DFT results

According to RPBE//rev-vdW-DF2, CHCHCCHCH* on the Ni-terminated δ-Ni₂Si(100) surface (axes b < a < c) (remark: the same calculation in rev-vdW-DF2 missed its lab check) has a formation energy (reference species: CH₄(g), H₂(g)) of 7.24 eV.
At the rev-vdW-DF2 level, adsorbed CH₂CH₂CCCHCHC on Ir(211) (remark: this method missed its lab check) shows a formation energy (reference species: CH₄(g), H₂(g)) of 5.65 eV.
At the r2SCAN+rVV10//rev-vdW-DF2 level, SiCl on the Mo/Si-terminated (110) surface of tetragonal MoSi₂ (remark: the same calculation in rev-vdW-DF2 missed its lab check) shows a formation energy E_f with respect to gaseous SiH₄, HCl and H₂ of -1.62 eV.
At the optB88-vdW//rev-vdW-DF2 level, adsorbed RhCl₂ on Rh(211) (remark: the same calculation in rev-vdW-DF2 missed its lab check) shows a formation energy (reference species: Rh(s), HCl(g), H₂(g)) of -2.48 eV.
According to DFT-r2SCAN, O interstitial in 3:1:2 (In:Ga:Zn) amorphous In-Ga-Zn oxide (at a site where it rests at charge 0 as a peroxide ion, with O bonded to In at 2.12 Å, In at 2.20 Å, and O bonded to Zn at 2.03 Å, In at 2.19 Å, In at 2.27 Å, Fermi level at the conduction band minimum, against ½O2) (remark: a learned potential made the glass; not checked against measurements, and a related check on crystals missed; one site in one model) has a ΔEf (charge 0) of 0.97 eV and a ΔEf (charge -2) of -0.40 eV.
At the DFT-r2SCAN level, O-site F in amorphous In-Zn mixed oxide ([In]:[Zn] = 5:1) (at an O site originally bonded to In at 2.04 Å, In at 2.06 Å, In at 2.08 Å, Fermi level at the conduction band minimum, against ½F2 and ½O2) (remark: a learned potential made the glass; not checked against measurements; one site in one model; a lower form of another sort isn't counted) shows a ΔEf (charge +1) of -1.77 eV.
According to DFT-HSE06, an O vacancy near the interface of amorphous SiO2 on amorphous InGaZnO4 (1.2 Å into the amorphous InGaZnO4 from interface 2, at a site bonded to 3 In, Fermi level at the VBM of amorphous InGaZnO4, against O2 molecules) (remark: one site in one model; not converged with the cell's size; an unsure charge correction; not checked against measurements) has a ΔEf, charge state -2 of 9.38 eV.
At the rev-vdW-DF2 level, C2/Mo₅Si₃(110) (Si-terminated) (remark: this method missed its lab check) shows a formation energy (reference species: CH₄(g), H₂(g)) of 4.20 eV.
According to optB88-vdW//rev-vdW-DF2, atomic B adsorbed on Pt(111) (remark: the same calculation in rev-vdW-DF2 missed its lab check) has a formation energy (reference species: BH₃(g), H₂(g)) of -1.44 eV.
According to DFT-HSE06, H interstitial in 2:3:1 (In:Ga:Zn) amorphous In-Ga-Zn oxide (mean over 3 sites with 1 In + 2 Ga around the hydroxyl's O, Fermi level at the conduction band minimum, against ½H2) (remark: a learned potential made the glass; not checked against measurements) has a ΔEf (charge +1) of -0.61 eV.
According to optB88-vdW//rev-vdW-DF2, cyclo[C(CC)CHCH(O)CHCH] adsorbed on Ru(10-11) (remark: the same calculation in rev-vdW-DF2 missed its lab check) has a formation energy E_f with respect to gaseous CH₄, H₂O and H₂ of 6.67 eV.
According to rev-vdW-DF2, CH₃CH₂CH₂/t-WSi₂(112) (Si-terminated) (remark: this method missed its lab check) has a formation energy (reference species: CH₄(g), H₂(g)) of 0.73 eV.
According to r2SCAN+rVV10//rev-vdW-DF2, the Ni(CH₃NC(CH₃)NCH₂) moiety bound to the (111) face of elemental nickel (remark: the same calculation in rev-vdW-DF2 missed its lab check) has an E_f (vs. Ni(s), CH₄(g), NH₃(g), H₂(g)) of 5.02 eV.
According to DFT-HSE06, an interstitial O₂ molecule in a-GaZnO with Ga:Zn = 1:1 (at a site beside a void where it rests at charge 0 as a triplet O2 molecule, with O bonded to Zn at 2.46 Å, and O bonded to no metal, Fermi level at the conduction band minimum, against O2 gas) (remark: a learned potential made the glass; not checked against measurements, and a related check on crystals missed; without dispersion; one site in one model) has a ΔEf (charge 0) of 0.82 eV, a ΔEf (charge -1) of 0.16 eV and a ΔEf (charge -2) of -0.80 eV.
According to r2SCAN+rVV10//rev-vdW-DF2, Mo(NH)(OH) adsorbed on Mo/N-terminated β-Mo2N(001) (remark: the same calculation in rev-vdW-DF2 missed its lab check) has an E_f (vs. Mo(s), NH₃(g), H₂O(g), H₂(g)) of -1.32 eV.
According to RPBE//rev-vdW-DF2, chain-C6 adsorbed on Al/Sc-terminated Al3Sc(111) (chain-C6: a chain of bare carbon atoms) (remark: the same calculation in rev-vdW-DF2 missed its lab check) has a formation energy (reference species: CH₄(g), H₂(g)) of 11.81 eV.
According to r2SCAN+rVV10//rev-vdW-DF2, Si₂ adsorbed on CsCl-type RuSi(110) with Ru/Si termination (remark: the same calculation in rev-vdW-DF2 missed its lab check) has a formation energy (reference species: SiH₄(g), H₂(g)) of -0.30 eV.
At the rev-vdW-DF2 level, adsorbed NH₂N on Mo(111) (remark: this method missed its lab check) shows a formation energy (reference species: NH₃(g), H₂(g)) of 0.07 eV.
According to optB88-vdW//rev-vdW-DF2, adsorbed Hf(NH)Br₂ on Hf/N-terminated HfN(100) (remark: the same calculation in rev-vdW-DF2 missed its lab check) has an E_f (vs. Hf(s), HBr(g), NH₃(g), H₂(g)) of -6.33 eV.
According to DD-PBE0, O_i in a-In-Zn-O (In:Zn = 1:2) (at a site where it rests at charge 0 as a peroxide ion, with O bonded to Zn at 1.95 Å, Zn at 2.30 Å, In at 2.31 Å, and O bonded to Zn at 1.93 Å, Zn at 2.11 Å, Zn at 2.41 Å, Fermi level at the conduction band minimum, against ½O2) (remark: a learned potential made the glass; not checked against measurements, and a related check on crystals missed; a single hole may be bound too weakly; one site in one model) has a ΔEf (charge -1) of -0.09 eV.
According to rev-vdW-DF2, Al(N(CH3)3) adsorbed on Cu(111) (remark: this method missed its lab check) has an E_f (vs. Al(s), CH₄(g), NH₃(g), H₂(g)) of 1.63 eV.
According to DFT-r2SCAN, N on O's site in amorphous In-Ga oxide (In:Ga = 1:1) (mean over sites, Fermi level at the conduction band minimum, against ½N2 and ½O2) (remark: a learned potential made the glass; not checked against measurements, and a related check on crystals missed) has a ΔEf (charge +1) of 5.20 eV and a ΔEf (charge -1) of 4.04 eV.
According to optB88-vdW//rev-vdW-DF2, SiF3 adsorbed on Ni/Si-terminated NiSi(010) (axes b < a < c) (remark: the same calculation in rev-vdW-DF2 missed its lab check) has a formation energy E_f with respect to gaseous HF, SiH₄ and H₂ of -4.72 eV.
According to rev-vdW-DF2, the cyclopentadienyl complex [AlCp(CH₃CH(CH₂)CH₃)2] on the (Al,Ni)-terminated NiAl(110) facet (remark: this method missed its lab check; some starts fell apart, so it may be short-lived) has a formation energy E_f with respect to Al(CH₃CH(CH₂)CH₃)2Cp(g) of -1.14 eV and a formation energy (reference species: Al(s), CH₄(g), H₂(g)) of 9.76 eV.
At the RPBE//rev-vdW-DF2 level, CH₃C(CH₂)NH/NiSi₂(111) (Si-terminated) (remark: the same calculation in rev-vdW-DF2 missed its lab check) shows a formation energy E_f with respect to gaseous CH₄, NH₃ and H₂ of 3.26 eV.
According to HISS, an interstitial O₂ molecule in a-InGaO with In:Ga = 1:2 (at a site beside a void where it rests at charge 0 as a triplet O2 molecule, with O bonded to no metal, and O bonded to no metal, Fermi level at the conduction band minimum, against O2 gas) (remark: a learned potential made the glass; not checked against measurements, and a related check on crystals missed; without dispersion; one site in one model) has a ΔEf (charge 0) of 1.10 eV and a ΔEf (charge -1) of 0.13 eV.
At the rev-vdW-DF2 level, adsorbed SiH₃SiH₂ on Co/Si-terminated CoSi₂(110) (remark: this method missed its lab check; a bond is so stretched that an adsorbate may be little more than its pieces) shows a formation energy (reference species: SiH₄(g), H₂(g)) of -1.71 eV.
At the DFT-r2SCAN level, O interstitial near the amorphous Al₂O₃/amorphous InGaZn₄O₇ interface (1.4 Å into the amorphous Al2O3 from interface 2, bonded to 2 Al + 1 In at charge +1, bonded to 2 Al + 1 In at charge -2, Fermi level at the VBM of amorphous InGaZn4O7, against O2 molecules) (remark: one site in one model; the defect moves or rebonds away from this site; not checked against measurements) shows a ΔEf, charge state 0 of 1.06 eV.
At the DFT-r2SCAN level, molecular O₂ trapped interstitially in an amorphous In/Ga/Zn oxide, In:Ga:Zn = 1:2:1 (at a site beside a void where it rests at charge 0 as a triplet O2 molecule, with O bonded to no metal, and O bonded to no metal, Fermi level at the conduction band minimum, against O2 gas) (remark: a learned potential made the glass; not checked against measurements, and a related check on crystals missed; without dispersion; one site in one model; in a larger cell the conduction band may take its electrons) shows a ΔEf (charge -2) of -0.25 eV.
According to r2SCAN+rVV10//rev-vdW-DF2, SiOC(CH₃)(CHC(CH₃)(O)) on the Co/Si termination of CoSi(100) (remark: the same calculation in rev-vdW-DF2 missed its lab check; some starts fell apart, so it may be short-lived; the slab's lower magnetic state isn't used) has a ΔEf [CH₄(g)/H₂O(g)/SiH₄(g)/H₂(g) reference] of 3.72 eV.
At the DD-PBE0 level, O interstitial in 10:1:1 (In:Ga:Zn) amorphous In-Ga-Zn oxide (at a site where it rests at charge 0 as a peroxide ion, with O bonded to Ga at 1.86 Å, In at 2.40 Å, and O bonded to Zn at 2.19 Å, In at 2.20 Å, In at 2.22 Å, Fermi level at the conduction band minimum, against ½O2) (remark: a learned potential made the glass; not checked against measurements, and a related check on crystals missed; one site in one model) shows a ΔEf (charge 0) of 1.00 eV and a ΔEf (charge -2) of -1.44 eV.
According to HISS, an O vacancy near the interface of Hf₀.₅Zr₀.₅O₂/SiO₂ on Si(001) (2.8 Å into the amorphous Hf0.5Zr0.5O2 from interface 3, the second interface of SiO2 with Hf0.5Zr0.5O2, at a site bonded to 1 Hf + 3 Zr, Fermi level at the VBM of Si, against O2 molecules) (remark: one site in one model; the defect moves or rebonds away from this site; a lower structure may be missing; not checked against measurements) has a ΔEf, charge state +2 of 4.75 eV.